Relaxed structures from a DFT study of SiHI3 adsorbed on Ni-terminated δ-Ni2Si(100) (axes b < a < c) precovered with 15.3 Si per nm²

They can include metastable forms and reference structures, such as a clean host or a free molecule. Learned potentials proposed many of the starting structures, and made any amorphous part.

A slab (HI3Ni48Si41), relaxed in rev-vdW-DF2 with the first 32 atoms held:
93
Lattice="10.2355 0 0 -0.551 10.2207 0 0 0 27.5" pbc="T T F"
Ni 0.311 1.679 6
Ni 7.85 4.234 6
Ni 5.154 6.789 6
Ni 2.457 9.344 6
Ni 4.737 0.949 6.646
Ni 2.041 3.504 6.646
Ni 9.58 6.059 6.646
Ni 6.883 8.614 6.646
Si 9.008 0.055 6.872
Si 6.311 2.61 6.872
Si 3.615 5.165 6.872
Si 0.918 7.72 6.872
Si 2.542 1.332 7.232
Si -0.155 3.887 7.232
Si 7.384 6.443 7.232
Si 4.687 8.998 7.232
Ni 8.507 2.226 7.459
Ni 5.81 4.782 7.459
Ni 3.114 7.337 7.459
Ni 0.417 9.892 7.459
Ni 6.777 0.401 8.104
Ni 4.081 2.956 8.104
Ni 1.384 5.511 8.104
Ni 8.923 8.067 8.104
Ni 0.762 2.154 8.508
Ni 8.3 4.709 8.508
Ni 5.604 7.264 8.508
Ni 2.907 9.819 8.508
Ni 9.268 0.329 9.154
Ni 6.571 2.884 9.154
Ni 3.874 5.439 9.154
Ni 1.178 7.994 9.154
Si 5.003 1.229 9.321
Si 2.303 3.786 9.289
Si 9.85 6.345 9.326
Si 7.15 8.892 9.288
Si 8.782 2.481 9.726
Si 6.05 5.07 9.727
Si 3.362 7.627 9.696
Si 0.693 10.156 9.696
Ni 2.799 1.601 9.906
Ni 0.113 4.171 9.894
Ni 7.653 6.725 9.894
Ni 4.942 9.269 9.906
Ni 7.257 0.858 10.617
Ni 4.511 3.459 10.617
Ni 1.877 6.068 10.687
Ni 9.452 8.589 10.687
Ni 7.805 4.186 10.989
Ni 0.246 1.509 11.138
Ni 4.988 6.715 11.138
Ni 2.293 9.171 11.231
Ni 1.985 3.473 11.542
Ni 6.855 8.557 11.541
Ni 4.661 0.869 11.6
Ni 9.502 5.978 11.58
Si 6.212 2.505 11.906
Si 2.451 1.288 12.127
Si 10.006 3.785 12.11
Si 3.524 5.083 12.074
Si 7.285 6.363 12.11
Si 0.797 7.593 12.14
Si 4.648 8.906 12.127
Si 8.38 10.18 12.075
Ni 8.405 2.252 12.481
Ni 5.842 4.681 12.48
Ni 3.154 7.286 12.889
Ni 0.364 9.929 12.889
Ni 6.721 0.269 13.098
Ni 3.951 2.893 13.098
Ni 1.218 5.358 13.09
Ni 8.778 7.893 13.089
Si 2.483 9.373 13.681
Si 0.069 1.608 13.843
Si 5.096 6.543 13.843
Si 1.807 3.292 14.129
Si 7.526 3.892 14.143
Si 6.684 8.369 14.129
Si 4.658 0.866 14.178
Si 9.214 5.673 14.164
Si 1.84 6.969 14.717
Si 0.118 8.599 14.717
Si 8.097 1.645 14.759
Si 5.251 4.341 14.759
Si 6.52 0.024 15.513
Si 3.717 2.679 15.514
Si 0.877 4.997 15.567
Si 8.437 7.531 15.567
I 1.304 0.256 17.485
I 3.687 7.7 17.483
H 4.528 0.724 17.651
Si 3.043 9.957 18.258
I 3.162 10.081 20.698

A slab (HI3Ni48Si41), relaxed in rev-vdW-DF2 with the first 32 atoms held:
93
Lattice="10.2355 0 0 -0.551 10.2207 0 0 0 27.5" pbc="T T F"
Ni 0.311 1.679 6
Ni 7.85 4.234 6
Ni 5.154 6.789 6
Ni 2.457 9.344 6
Ni 4.737 0.949 6.646
Ni 2.041 3.504 6.646
Ni 9.58 6.059 6.646
Ni 6.883 8.614 6.646
Si 9.008 0.055 6.872
Si 6.311 2.61 6.872
Si 3.615 5.165 6.872
Si 0.918 7.72 6.872
Si 2.542 1.332 7.232
Si -0.155 3.887 7.232
Si 7.384 6.443 7.232
Si 4.687 8.998 7.232
Ni 8.507 2.226 7.459
Ni 5.81 4.782 7.459
Ni 3.114 7.337 7.459
Ni 0.417 9.892 7.459
Ni 6.777 0.401 8.104
Ni 4.081 2.956 8.104
Ni 1.384 5.511 8.104
Ni 8.923 8.067 8.104
Ni 0.762 2.154 8.508
Ni 8.3 4.709 8.508
Ni 5.604 7.264 8.508
Ni 2.907 9.819 8.508
Ni 9.268 0.329 9.154
Ni 6.571 2.884 9.154
Ni 3.874 5.439 9.154
Ni 1.178 7.994 9.154
Si 5.003 1.228 9.317
Si 2.302 3.785 9.283
Si 9.85 6.346 9.33
Si 7.151 8.891 9.288
Si 8.782 2.481 9.727
Si 6.051 5.069 9.727
Si 3.361 7.627 9.698
Si 0.693 10.154 9.698
Ni 2.798 1.6 9.903
Ni 0.111 4.172 9.894
Ni 7.653 6.725 9.897
Ni 4.942 9.269 9.904
Ni 7.258 0.857 10.617
Ni 4.511 3.456 10.612
Ni 1.87 6.072 10.685
Ni 9.456 8.588 10.693
Ni 7.809 4.187 10.988
Ni 0.242 1.505 11.143
Ni 4.991 6.716 11.135
Ni 2.288 9.166 11.238
Ni 1.981 3.472 11.533
Ni 6.856 8.558 11.541
Ni 4.659 0.867 11.593
Ni 9.5 5.98 11.586
Si 6.211 2.502 11.902
Si 2.449 1.286 12.124
Si 10.005 3.782 12.11
Si 3.523 5.082 12.063
Si 7.284 6.364 12.114
Si 4.648 8.906 12.124
Si 8.379 10.179 12.083
Si 0.795 7.591 12.161
Ni 8.402 2.253 12.485
Ni 5.842 4.676 12.474
Ni 3.159 7.282 12.885
Ni 0.366 9.929 12.896
Ni 6.718 0.27 13.098
Ni 3.945 2.895 13.087
Ni 1.22 5.352 13.084
Ni 8.772 7.897 13.098
Si 2.486 9.365 13.691
Si 5.103 6.538 13.834
Si 0.055 1.6 13.856
Si 1.8 3.284 14.119
Si 7.524 3.886 14.146
Si 6.678 8.378 14.134
Si 4.653 0.866 14.162
Si 9.21 5.676 14.174
Si 1.836 6.962 14.708
Si 0.124 8.598 14.722
Si 8.079 1.633 14.765
Si 5.25 4.337 14.752
Si 6.485 0.021 15.527
Si 3.716 2.676 15.501
Si 0.876 4.992 15.559
Si 8.435 7.543 15.577
I 4.148 6.973 17.547
I 2.405 0.049 17.557
Si 2.363 8.174 18.758
I 0.371 6.778 19.054
H 2.886 8.533 20.102

A slab (HI3Ni48Si41), relaxed in rev-vdW-DF2 with the first 32 atoms held:
93
Lattice="10.2355 0 0 -0.551 10.2207 0 0 0 27.5" pbc="T T F"
Ni 0.311 1.679 6
Ni 7.85 4.234 6
Ni 5.154 6.789 6
Ni 2.457 9.344 6
Ni 4.737 0.949 6.646
Ni 2.041 3.504 6.646
Ni 9.58 6.059 6.646
Ni 6.883 8.614 6.646
Si 9.008 0.055 6.872
Si 6.311 2.61 6.872
Si 3.615 5.165 6.872
Si 0.918 7.72 6.872
Si 2.542 1.332 7.232
Si -0.155 3.887 7.232
Si 7.384 6.443 7.232
Si 4.687 8.998 7.232
Ni 8.507 2.226 7.459
Ni 5.81 4.782 7.459
Ni 3.114 7.337 7.459
Ni 0.417 9.892 7.459
Ni 6.777 0.401 8.104
Ni 4.081 2.956 8.104
Ni 1.384 5.511 8.104
Ni 8.923 8.067 8.104
Ni 0.762 2.154 8.508
Ni 8.3 4.709 8.508
Ni 5.604 7.264 8.508
Ni 2.907 9.819 8.508
Ni 9.268 0.329 9.154
Ni 6.571 2.884 9.154
Ni 3.874 5.439 9.154
Ni 1.178 7.994 9.154
Si 5.003 1.229 9.32
Si 2.303 3.786 9.287
Si 9.851 6.345 9.331
Si 7.15 8.891 9.286
Si 8.782 2.482 9.727
Si 6.05 5.069 9.727
Si 3.362 7.627 9.696
Si 0.693 10.155 9.696
Ni 2.799 1.601 9.905
Ni 0.113 4.171 9.896
Ni 7.654 6.725 9.895
Ni 4.942 9.269 9.905
Ni 7.255 0.859 10.616
Ni 4.511 3.458 10.617
Ni 1.876 6.071 10.689
Ni 9.456 8.588 10.688
Ni 7.807 4.188 10.987
Ni 0.248 1.512 11.135
Ni 4.989 6.716 11.136
Ni 2.292 9.17 11.232
Ni 1.986 3.475 11.539
Ni 6.857 8.558 11.537
Ni 4.662 0.869 11.598
Ni 9.502 5.977 11.588
Si 6.212 2.505 11.907
Si 2.453 1.291 12.126
Si 10.009 3.783 12.112
Si 3.526 5.083 12.074
Si 7.284 6.365 12.111
Si 0.797 7.593 12.148
Si 4.651 8.906 12.126
Si 8.38 10.182 12.07
Ni 8.404 2.253 12.479
Ni 5.843 4.68 12.478
Ni 3.157 7.287 12.886
Ni 0.365 9.934 12.885
Ni 6.723 0.267 13.097
Ni 3.951 2.893 13.099
Ni 1.221 5.353 13.093
Ni 8.773 7.897 13.09
Si 2.486 9.375 13.68
Si 0.065 1.61 13.842
Si 5.097 6.538 13.842
Si 1.813 3.288 14.133
Si 7.524 3.889 14.146
Si 6.679 8.372 14.131
Si 4.66 0.864 14.178
Si 9.214 5.671 14.166
Si 1.844 6.971 14.71
Si 0.118 8.603 14.706
Si 8.095 1.641 14.758
Si 5.248 4.338 14.758
Si 6.513 0.027 15.521
Si 3.724 2.669 15.523
Si 0.88 4.998 15.567
Si 8.438 7.532 15.563
I 1.302 0.335 17.484
I 3.714 7.841 17.478
H 0.505 7.319 17.725
Si 1.437 8.328 18.301
I 1.364 8.243 20.74

A slab (HI3Ni48Si41), relaxed in rev-vdW-DF2 with the first 32 atoms held:
93
Lattice="10.2355 0 0 -0.551 10.2207 0 0 0 27.5" pbc="T T F"
Ni 0.311 1.679 6
Ni 7.85 4.234 6
Ni 5.154 6.789 6
Ni 2.457 9.344 6
Ni 4.737 0.949 6.646
Ni 2.041 3.504 6.646
Ni 9.58 6.059 6.646
Ni 6.883 8.614 6.646
Si 9.008 0.055 6.872
Si 6.311 2.61 6.872
Si 3.615 5.165 6.872
Si 0.918 7.72 6.872
Si 2.542 1.332 7.232
Si -0.155 3.887 7.232
Si 7.384 6.443 7.232
Si 4.687 8.998 7.232
Ni 8.507 2.226 7.459
Ni 5.81 4.782 7.459
Ni 3.114 7.337 7.459
Ni 0.417 9.892 7.459
Ni 6.777 0.401 8.104
Ni 4.081 2.956 8.104
Ni 1.384 5.511 8.104
Ni 8.923 8.067 8.104
Ni 0.762 2.154 8.508
Ni 8.3 4.709 8.508
Ni 5.604 7.264 8.508
Ni 2.907 9.819 8.508
Ni 9.268 0.329 9.154
Ni 6.571 2.884 9.154
Ni 3.874 5.439 9.154
Ni 1.178 7.994 9.154
Si 5.003 1.229 9.321
Si 2.303 3.785 9.288
Si 9.85 6.345 9.326
Si 7.15 8.891 9.288
Si 8.782 2.482 9.726
Si 6.05 5.07 9.726
Si 3.362 7.627 9.696
Si 0.693 10.155 9.696
Ni 2.799 1.601 9.906
Ni 0.113 4.171 9.895
Ni 7.653 6.725 9.895
Ni 4.942 9.269 9.906
Ni 7.257 0.859 10.617
Ni 4.512 3.46 10.617
Ni 1.876 6.069 10.688
Ni 9.453 8.588 10.688
Ni 7.806 4.187 10.988
Ni 0.248 1.51 11.137
Ni 4.989 6.717 11.137
Ni 2.293 9.171 11.231
Ni 1.986 3.474 11.541
Ni 6.856 8.558 11.541
Ni 4.662 0.869 11.6
Ni 9.503 5.978 11.581
Si 6.214 2.507 11.905
Si 2.453 1.29 12.128
Si 10.008 3.785 12.111
Si 3.525 5.085 12.073
Si 7.286 6.364 12.111
Si 0.798 7.594 12.144
Si 4.65 8.906 12.128
Si 8.382 10.182 12.073
Ni 8.407 2.253 12.48
Ni 5.842 4.683 12.479
Ni 3.154 7.287 12.888
Ni 0.366 9.93 12.889
Ni 6.723 0.27 13.096
Ni 3.953 2.896 13.097
Ni 1.219 5.357 13.091
Ni 8.778 7.894 13.091
Si 2.486 9.374 13.681
Si 0.069 1.607 13.846
Si 5.095 6.543 13.846
Si 1.807 3.291 14.129
Si 7.526 3.893 14.142
Si 6.683 8.37 14.129
Si 4.661 0.868 14.174
Si 9.214 5.673 14.162
Si 1.841 6.97 14.717
Si 0.119 8.6 14.716
Si 8.097 1.647 14.759
Si 5.253 4.341 14.758
Si 6.519 0.025 15.512
Si 3.719 2.678 15.513
Si 0.875 4.998 15.567
Si 8.437 7.53 15.567
I 1.293 0.24 17.498
I 3.677 7.681 17.493
H 4.52 0.701 17.637
Si 3.038 9.943 18.26
I 3.173 10.083 20.698

A slab (HI3Ni48Si41), relaxed in rev-vdW-DF2 with the first 32 atoms held:
93
Lattice="10.2355 0 0 -0.551 10.2207 0 0 0 27.5" pbc="T T F"
Ni 0.311 1.679 6
Ni 7.85 4.234 6
Ni 5.154 6.789 6
Ni 2.457 9.344 6
Ni 4.737 0.949 6.646
Ni 2.041 3.504 6.646
Ni 9.58 6.059 6.646
Ni 6.883 8.614 6.646
Si 9.008 0.055 6.872
Si 6.311 2.61 6.872
Si 3.615 5.165 6.872
Si 0.918 7.72 6.872
Si 2.542 1.332 7.232
Si -0.155 3.887 7.232
Si 7.384 6.443 7.232
Si 4.687 8.998 7.232
Ni 8.507 2.226 7.459
Ni 5.81 4.782 7.459
Ni 3.114 7.337 7.459
Ni 0.417 9.892 7.459
Ni 6.777 0.401 8.104
Ni 4.081 2.956 8.104
Ni 1.384 5.511 8.104
Ni 8.923 8.067 8.104
Ni 0.762 2.154 8.508
Ni 8.3 4.709 8.508
Ni 5.604 7.264 8.508
Ni 2.907 9.819 8.508
Ni 9.268 0.329 9.154
Ni 6.571 2.884 9.154
Ni 3.874 5.439 9.154
Ni 1.178 7.994 9.154
Si 5.003 1.229 9.319
Si 2.303 3.786 9.287
Si 9.85 6.345 9.327
Si 7.15 8.891 9.286
Si 8.782 2.482 9.726
Si 6.05 5.07 9.726
Si 3.361 7.627 9.697
Si 0.693 10.155 9.697
Ni 2.799 1.601 9.905
Ni 0.112 4.171 9.894
Ni 7.653 6.725 9.894
Ni 4.941 9.269 9.905
Ni 7.257 0.858 10.616
Ni 4.512 3.46 10.617
Ni 1.874 6.07 10.688
Ni 9.455 8.587 10.688
Ni 7.804 4.186 10.99
Ni 0.246 1.509 11.139
Ni 4.988 6.714 11.138
Ni 2.291 9.169 11.235
Ni 1.984 3.473 11.539
Ni 6.854 8.556 11.538
Ni 4.661 0.868 11.595
Ni 9.502 5.977 11.583
Si 6.212 2.505 11.905
Si 2.452 1.288 12.126
Si 10.006 3.783 12.11
Si 3.524 5.082 12.072
Si 7.283 6.362 12.109
Si 4.649 8.906 12.126
Si 8.379 10.18 12.073
Si 0.796 7.591 12.15
Ni 8.404 2.252 12.483
Ni 5.841 4.68 12.484
Ni 3.155 7.286 12.886
Ni 0.364 9.93 12.888
Ni 6.719 0.271 13.092
Ni 3.952 2.891 13.094
Ni 1.219 5.352 13.091
Ni 8.771 7.894 13.09
Si 2.483 9.371 13.685
Si 0.065 1.607 13.843
Si 5.096 6.54 13.843
Si 1.809 3.288 14.128
Si 7.524 3.89 14.146
Si 6.68 8.372 14.126
Si 4.657 0.864 14.182
Si 9.214 5.673 14.163
Si 1.836 6.967 14.709
Si 0.116 8.593 14.709
Si 8.092 1.641 14.76
Si 5.248 4.336 14.762
Si 6.513 0.021 15.513
Si 3.716 2.672 15.516
Si 0.878 4.995 15.568
Si 8.433 7.532 15.568
I 1.38 0.263 17.52
I 3.789 7.709 17.509
Si 2.817 9.632 18.71
I 5.019 1.178 19.079
H 2.353 9.136 20.03
